At the r2SCAN+DMFT at 600 K with a fixed double counting, paramagnetic, from the conductivity under 0.5 eV level, TbHoFe4 (space group F-43m) shows a plasma energy from the DMFT conductivity integrated up to 0.5 eV of 4.31 eV. At the r2SCAN+DMFT at 600 K with a fixed double counting, paramagnetic, from the conductivity under 0.5 eV level, Mn2Fe3Al4 (space group I4/mmm) (double counting: fixed, bands: r2scan, kelvin: 600, wavelength: 5000) shows a plasma energy from the DMFT conductivity integrated up to 0.5 eV of 4.25 eV. At the r2SCAN+DMFT at 600 K with no U on the anions, paramagnetic, from the conductivity under 0.5 eV level, Ti8O2N3 (space group C2/m) shows a plasma energy from the DMFT conductivity integrated up to 0.5 eV of 3.93 eV. According to r2SCAN+DMFT at 600 K with no U on the anions, paramagnetic, from the conductivity under 0.5 eV, Ti8CN7 (space group Fm-3m) has a plasma energy from the DMFT conductivity integrated up to 0.5 eV of 6.70 eV. According to r2SCAN+DMFT at 600 K with no U on the anions, paramagnetic, from the conductivity under 0.5 eV, Ti5N4 (space group I4/m) has a plasma energy from the DMFT conductivity integrated up to 0.5 eV of 4.46 eV. At the r2SCAN+DMFT at 600 K with a fixed double counting, paramagnetic, from the conductivity under 0.5 eV level, Mo2MnB2 (space group P4/mbm) shows a plasma energy from the DMFT conductivity integrated up to 0.5 eV of 4.54 eV. According to r2SCAN+DMFT at 600 K with no U on the anions, paramagnetic, from the conductivity under 0.5 eV, Ru2BaO6 (space group P-31m) (remark: as a metal, which may be false) has a plasma energy from the DMFT conductivity integrated up to 0.5 eV of 2.36 eV. According to r2SCAN+DMFT at 600 K with a fixed double counting, paramagnetic, from the conductivity under 0.5 eV, Fe6GaAl5 (space group Cmmm) has a plasma energy from the DMFT conductivity integrated up to 0.5 eV of 4.25 eV.